Calculated properties

Task: estimate the WC result for Pd3Mn3Si2Ge [P-6, no. 174] (remark: doubtful: it includes the strain energy of another functional's geometry).
Answer: MnPdGe–MnPdSi mixing energy (P-62m endmembers as reference) -6.887 meV atom⁻¹